Computed values

When a film, in (110) orientation, of intermetallic Sr5MgIn4 (about 9 Å thick) is calculated with PBEsol, the E_vac − EF is 3.20 eV.
When a film, in (100) orientation, of LaVO3 (lanthanum vanadite) (about 8 Å thick) is calculated with PBEsol (remark: not the ground state), the E_vac − EF is 3.32 eV.
We ran HSE06 on the (100) surface of HfTaSi (space group P4/nmm) (9.5 Å film) and found that its E_vac − EF is 4.27 eV.
When the (100) surface plane of magnesium zirconium arsenide MgZr2As2 (space group P4/mbm) (14.6 Å film) is calculated with r²SCAN, the E_vac − EF is 4.09 eV.
When a two-dimensional (2D) nanosheet of bismuth selenide Bi3Se4 (space group R-3m) (2 layers) is calculated with LDA, the E_vac − EF is 4.76 eV.
We ran PBEsol on an intermetallic AgInSn2(110) slab (space group P4/mmm) (9.3 Å film) and found that its E_vac − EF is 4.09 eV.
When the (001) surface plane of scandium tantalum niobium germanide Sc2TaNbGe2 (space group P-4m2) (14.7 Å film) is calculated with HSE06, the E_vac − EF is 2.53 eV.
We ran PBEsol on an intermetallic RuNi5(010) slab (space group Pmmn) (15.0 Å film) and found that its E_vac − EF is 4.95 eV.
We ran r2SCAN+SOC on the (010) surface plane of zirconium titanium nitride ZrTi3N2 (space group Amm2) (13.9 Å film) and found that its E_vac − EF is 3.61 eV.
We ran r2SCAN+rVV10 on an intermetallic Ti5Ni3(110) slab (space group P4/mmm) (6.3 Å film) and found that its E_vac − EF is 3.98 eV.
We ran PBEsol on a film, in (100) orientation, of calcium zinc aluminum silicide CaZn2AlSi (about 12 Å thick ({100} on the underlying tetragonal axes), with Sr for the outermost Ca) and found that its E_vac − EF is 3.69 eV.
When the (10-10) surface plane of palladium tin antimonide Pd6SnSb2 (space group P-62m) (6.4 Å film) is calculated with PBEsol, the E_vac − EF is 4.63 eV.